DFT results

Compound  Space group  System  Method  Remark  ΔE_sub [eV]
Hf6GeAs2  P31m  Zr substituting for Hf (12-fold site), 1 in 18  HSE06 hybrid DFT  doubtful: it includes the strain energy of another functional's geometry  -0.16
rhombohedral sodium lead manganese chloride (Na₂PbMnCl₆)  R3  S incorporated on the Cl sublattice (site 1 of 2), 1 of 24 replaced  DFT-LDA  doubtful: it includes the strain energy of another functional's geometry  2.08
LiCl  F-43m  Cd substituting for Li, 1 in 27  HSE06 hybrid DFT  doubtful: it includes the strain energy of another functional's geometry  3.73
B11 TiAu  P4/nmm  Pb incorporated on the Au sublattice, 1 of 16 replaced  HSE06 hybrid DFT  -  1.13
monoclinic magnesium carbide (Mg₂C₃)  C2/m  W incorporated on the Mg sublattice, 1 of 16 replaced  GGA-PBEsol  doubtful  2.77
rhombohedral rubidium gold silicide (RbAu₃Si)  R3  Pb incorporated on the Si sublattice, 1 of 7 replaced  MS0  doubtful: it includes the strain energy of another functional's geometry  0.28
orthorhombic Ru-Ni-Cu-Al compound RuNiCu₂Al₄  Amm2  Cd incorporated on the Al sublattice (site 1 of 2), 1 of 16 replaced  HSE06 hybrid DFT  doubtful: it includes the strain energy of another functional's geometry  1.43
trigonal hafnium titanium germanide (HfTiGe)  P31m  Ta incorporated on the Hf sublattice, 1 of 9 replaced  r2SCAN meta-GGA  -  0.56
hexagonal lanthanum zinc silicide (LaZnSi)  P6₃/mmc  In incorporated on the Zn sublattice, 1 of 12 replaced  MACE-MPA-0 (machine-learned potential)  -  0.48
orthorhombic barium hafnium sulfide (BaHfS₃)  Cmmm  vanadium incorporated on the Hf sublattice, 1 of 6 replaced  GGA-PBEsol  -  2.79
Ba5InSi2  Fmmm  Cd substituting for In, 1 in 4  r2SCAN meta-GGA  -  0.68
YCo2P2  P-3m1  Bi substituting for P, 1 in 12  HSE06 hybrid DFT  -  2.95